Computed values

ωB97M-V/SMD//B3LYP-D4 gives the Si–Si oxidation reaction between the HO$_{2}$⁻ anion and the Si(OH)$_{3}$–SiH$_{2}$OH molecular cluster model of silicon in water (stepwise oxidative pathway, 1 M etchant, 3 added explicit waters) (remark: this method missed its lab check; no saddle was found, so a constrained structure stands in for it) a first transition-state free energy referenced to the reactants at infinite separation (silicon–oxygen bond formation, 25 °C) of 12.8 kJ/mol.

LC-ωPBE-D3(BJ)/SMD//B3LYP-D4 predicts that the Si–Si oxidation reaction between the HO$_{2}$⁻ anion and the SiH(SiH$_{3}$)F–SiH$_{3}$ molecular cluster model of silicon in water (stepwise oxidative pathway, 1 M etchant, 3 added explicit waters) (remark: this method missed its lab check; no saddle was found, so a constrained structure stands in for it) has a first transition-state free energy referenced to the reactants at infinite separation (silicon–oxygen bond formation, 25 °C) of 23.5 kJ/mol.

ωB97M-V/C-PCM//B3LYP-D4 gives Si–O bond cleavage in Si(OH)$_{3}$-OSi(OH)$_{3}$ (a cluster model of SiO$_{2}$) by H$_{3}$PO$_{4}$ in aqueous solution (associative attack at 1 molar etchant, with 3 more water molecules included explicitly) (remark: this method missed its lab check; in ωB97M-V/SMD it lies below a neighboring minimum, so is no barrier from that side) a first transition-state free energy referenced to the reactants at infinite separation (silicon–oxygen bond formation, 25 °C) of 45.8 kJ/mol, a G$_{rel}$ of the 2nd TS (H transfer, 25 °C, reference: reactants at infinite separation) of 64.6 kJ/mol and a Gibbs free energy change from the isolated reactants to transition state 3 (silicon–oxygen bond scission) at 25 °C of 63.8 kJ/mol.

ωB97M-V/C-PCM//B3LYP-D4 gives the aqueous cleavage of the Si-C bond of SiF-CH2 at a corner of the cage Si4(CH2)6, whose other corners bear H (a cluster model of SiC) by HF (associative attack at 1 molar etchant, with 3 more water molecules included explicitly) (remark: this method missed its lab check; in ωB97M-V/SMD it lies below a neighboring minimum, so is no barrier from that side; a structure keeps a stray imaginary mode) a ΔG(separated reactants → TS1) for Si-F formation with 2 H transfers at 25 °C of 138.7 kJ/mol.

r²SCAN-D4/SMD//B3LYP-D4 gives Si–O bond cleavage by aqueous F⁻ in SiF$_{3}$-OGe(OH)$_{3}$ (a cluster model of SiGe oxide) (associative attack at 1 molar etchant, with 3 more water molecules included explicitly) (remark: this method missed its lab check; no saddle was found, so a constrained structure stands in for it; in ωB97M-V/SMD it lies below a neighboring minimum, so is no barrier from that side) a first transition-state free energy referenced to the reactants at infinite separation (silicon–fluorine bond formation, 25 °C) of 1.8 kJ/mol.

ωB97M-V/SMD//B3LYP-D4 gives the aqueous cleavage of the Si-O bond of SiF3-OSi(OH)F2 (a cluster model of SiO2) by OH⁻ (3 further explicit waters, etchant at 1 mol/L, associative path) (remark: this method missed its lab check; no saddle was found, so a constrained structure stands in for it) a first transition-state free energy referenced to the reactants at infinite separation (silicon–oxygen bond formation, 25 °C) of -41.4 kJ/mol.

PBE0-D3(BJ)/SMD//B3LYP-D4 gives aqueous Ge–Si hydrolysis (cluster: GeH$_{2}$(SiH$_{3}$)-SiH$_{3}$, model for: SiGe, reagent: H2O, assisting species: NH$_{3}$) (microsolvated by 3 additional H2O, c(etchant) = 1 mol/L, direct path without an adduct) (remark: this method missed its lab check; no saddle was found, so a constrained structure stands in for it) a G$_{rel}$(TS1) for Ge-O formation, Ge-Si scission and H transfer (T = 25 °C, separated reactants = 0) of 152.8 kJ/mol.

ωB97M-V/C-PCM//B3LYP-D4 predicts that Si-N bond breaking by H2O in the water-solvated Si(CH$_{3}$)(OH)$_{2}$-NHSiH$_{3}$ cluster model of SiCN (+3 explicit H2O, pure H2O, associative) (remark: this method missed its lab check; in ωB97M-V/SMD it lies below a neighboring minimum, so is no barrier from that side) has a G$_{rel}$ of the Si–O bond-forming, H-transfer transition state TS1 (25 °C, zero at separated reactants) of 100.2 kJ/mol and a G$_{rel}$ of the second TS (Si–N bond rupture with 2 H transfers, 25 °C, isolated reactants = 0) of 99.3 kJ/mol.

r²SCAN-D4/SMD//B3LYP-D4 gives the aqueous oxidation of the Si-H bond of SiH2F-H by H2O2 (3 further explicit waters, etchant at 1 mol/L, multistep oxidation) (remark: this method missed its lab check; no saddle was found, so a constrained structure stands in for it; in ωB97M-V/SMD it lies below a neighboring minimum, so is no barrier from that side) a first transition-state free energy referenced to the reactants at infinite separation (silicon–oxygen bond formation, 25 °C) of 20.5 kJ/mol.

DLPNO-CCSD(T)/CBS//B3LYP-D4 plus ωB97M-V/SMD solvation predicts that the aqueous cleavage of the Si-C bond of Si(OSiH3)(OH)2-CH3 (a cluster model of a low-k organosilicate) by water (3 further explicit waters, in pure water, associative path) (remark: this method missed its lab check; in ωB97M-V/SMD it lies below a neighboring minimum, so is no barrier from that side) has a ΔG(separated reactants → TS1) for Si-O formation with 2 H transfers at 25 °C of 115.5 kJ/mol.

ωB97M-V/SMD//B3LYP-D4 gives the wet-etch step in which aqueous HF$_{2}$⁻ breaks the Ge-Si bond of the SiGe cluster model GeF$_{3}$-SiH$_{3}$ (associative attack at 1 molar etchant, with 3 more water molecules included explicitly) (remark: this method missed its lab check; no saddle was found, so a constrained structure stands in for it) a first transition-state free energy referenced to the reactants at infinite separation (germanium–fluorine bond formation, 25 °C) of 27.3 kJ/mol.

PBE0-D3(BJ)/SMD//B3LYP-D4 gives the aqueous cleavage of the Si-H bond of SiH(SiH3)2-H (a cluster model of silicon) by HF with acetic acid (1 M pre-complexed etchant, +3 explicit H2O, associative route) (remark: this method missed its lab check; in ωB97M-V/SMD it lies below a neighboring minimum, so is no barrier from that side) a ΔG(separated reactants → TS1) for Si-F formation with 3 H transfers at 25 °C of 81.4 kJ/mol and a free-energy change at 25 °C on going from the separated reactants to the second transition state (in which Si–H breaks and 2 H transfers occur) of 76.5 kJ/mol.